DFT results

According to PBE, LaHF2 (Fm-3m) (no spin) has a theoretical density of 5.89 g cm⁻³ and a cohesive energy per atom of 4.98 eV per atom. According to PBE, Ti9S10 (P-6m2, no. 187) has a theoretical density of 4.13 g cm⁻³, an energy above the lowest-energy combination of other phases of 57 meV/atom, a cohesive energy per atom of 5.55 eV per atom and a total DOS at the Fermi energy of 0.58 per eV per atom.